Compound & Symmetry & Case & Theory & Surface energy per unit area [J m⁻²] \\
\hline
NbNi3 & Pmmn & (001) surface, 4.5 Å film & SevenNet-l3i5 (machine-learned potential) & 1.44 \\